BaTeBr6 in C2/m was studied in DD-r2SCANH, where its computed energy gap equals 2.05 eV.